Simulation summary

Formula  Symmetry  Case  Theory  Remark  Result
Al5Ni4Rh  P4/mmm  -  MACE-MPA-0 (machine-learned potential)  -  arithmetic mean of the Voigt and Reuss shear moduli 78.19 GPa; isotropic Young's modulus in the Voigt–Reuss–Hill (VRH) scheme 204.4 GPa; elastic tensor component C11 236.1 GPa; elastic tensor component C12 148.3 GPa; elastic tensor component C13 145.4 GPa; elastic tensor component C33 239.4 GPa
Ga3NbZr4  I4/mcm  -  DFT-LDA  -  density of states within about 0.4 eV of the Fermi energy 0.985 states/eV per atom
VHf3O8  C2/m  neutral hydrogen interstitial defect, 36-atom cell  HSE06 hybrid DFT  doubtful  theoretical maximum bandgap in the neighbourhood of the Fermi energy 1.687 eV
double perovskite La2MgGeO6  -  cadmium incorporated on the magnesium sublattice, 1 in 4  r2SCAN+rVV10  -  energy of substitution 4.63 eV
Ca5In  P4/mmm  neutral In interstitial, 24-atom cell  r2SCAN meta-GGA  -  largest atomic shift in the host crystal 0.253 Å
NiZrHf2 (110)  P4/mmm  11.2 Å film  HSE06 hybrid DFT  -  density of states within about 0.2 eV of the Fermi energy 0.714 states/eV per atom
AlNiRh2  Fm-3m  -  GGA-PBEsol  -  magnetic moment per atom 0.43 μ_B/atom
La3SeO3  R-3  -  r2SCAN meta-GGA  -  formation energy per atom -3.34 eV/atom
Mo4WNb  Cmm2  -  MACE-MPA-0 (machine-learned potential)  -  average volume per atom 16.1 Å³/atom
NbTi2C (010)  C2/m  10.6 Å film  PET-OMat-S (machine-learned potential)  -  surface energy per unit area 2.24 J/m^2
Ga2Ni4Y2Sr (001)  C2/m  7.8 Å film  r2SCAN meta-GGA  doubtful  density of states within about 0.2 eV of the Fermi energy 0.641 states/eV per atom
orthorhombic zinc silicon nitride  Pna21  bismuth incorporated on the zinc sublattice, 1 in 8  r2SCAN meta-GGA  -  energy of substitution 5.79 eV
Au2RbAsS4 (100)  I222  9.3 Å film  HSE06 hybrid DFT  -  IP 6.07 eV
Hf2Zr2TaS10  P-3m1  neutral S vacancy (site 1 of 5), 45-atom cell  MS1  -  density of states within about 0.4 eV of the Fermi energy 0.319 states/eV per atom
Zn2Cu2Au2Pd (001)  C2/m  6.3 Å film  HSE06 hybrid DFT  -  E_vac − E_F 4.56 eV
RbZnAuTe2  Cmme  -  MACE-MPA-0 (machine-learned potential)  -  compression modulus 15 GPa